[r2SCAN+SOC] Li2TlAsS4 in I-42m: effective mass of electrons = 0.89 m₀
[DFT (LDA)] CsTl4I5 in Immm: effective mass of electrons = 0.46 m₀
[PBEsol+U] Li3CuCl4 in R3m, no. 160: effective mass of electrons = 0.46 m₀
[HSE03] Hf3TiS4Se4 in Cm (remark: doubtful): effective mass of electrons = 0.63 m₀